According to SevenNet-l3i5 (machine-learned potential), BaMn2Ge2 (I4/mmm, No. 139) (+2% equibiaxial strain in (001)) (remark: doubtful: it relaxed to a cell whose proportions differ from the given one's by over 8%) has a strain energy of 3.603 meV atom⁻¹ and an average in-plane stress (σ_xx + σ_yy)/2 (tensile > 0) of 1.192 GPa.

According to HSEsol, WRu6Al5 (Cmmm) has an atomic volume of 13.2 Å3/atom.

According to DFT-r2SCAN, Mn2GaS4 (Fd-3m) (remark: not the ground state) has an atomic volume of 19.0 Å3/atom.

At the r²SCAN-L level, HgZn7S6Se2 (P3m1) shows an atomic volume of 21.2 Å3/atom.

According to PET-MAD-S 1.6 (machine-learned potential), Zr3TiC2Ge2 (P3m1, No. 156) has a lowest ω_opt(Γ) (< 0 if imaginary) of 87.85 1/cm.

At the DFT-PBEsol level, MgLi2SiS4 (I-42m, No. 121) shows a lowest ω_opt(Γ) (< 0 if imaginary) of 110.7 1/cm, an optical absorption threshold at 10 per micron of 4.125 eV, a reflectivity at 589 nm of 15.96 %, a refractive index at 589 nm of 2.330, an optical constant k at λ = 589 nm of 0.000 and a refractive index at 193 nm of 2.383.

At the DFT-PBEsol level, Sc2ZrAs3 (I4/mmm, No. 139) shows an atomic volume of 19.8 Å3/atom.

According to BEEF-vdW, MgNiGaO4 (Imma, No. 74) (-0.5% equibiaxial strain in (100)) has a density of electronic states g(E) within roughly 0.4 eV on either side of the Fermi level of 0.189 states/eV per atom, a spin polarisation in the vicinity of the Fermi level of 79.88 % and a highest spin moment of any atom of 0.768 μB.

According to DFT-r2SCAN, CoPtPd2Si5 (P3m1, No. 156) (-3% [0001] uniaxial strain) has an a of 3.781 Å, a c of 11.00 Å, a calculated density of 7.401 g cm⁻³, an avg. NN distance r_NN of 2.340 Å, a shortest Co nearest-neighbour distance of 2.136 Å and a maximum first-shell bond length around cobalt of 2.622 Å.

According to GAM, C10H18Br2N4O2Sn (P-1, No. 2) has a harmonic mean of the directional hole effective masses of 4.051 m0.

According to DFT-r2SCAN, Ni5LiP (P4/mmm, No. 123) has a density of electronic states g(E) within roughly 0.2 eV on either side of the Fermi level of 0.818 states/eV per atom, a spin polarisation in the vicinity of the Fermi level of -58.38 % and a highest spin moment of any atom of 0.500 μB.

At the DFT-HSE06 level, silver gallium ditelluride (I4/mcm, No. 140) shows a density of electronic states g(E) within roughly 0.2 eV on either side of the Fermi level of 0.036 states/eV per atom.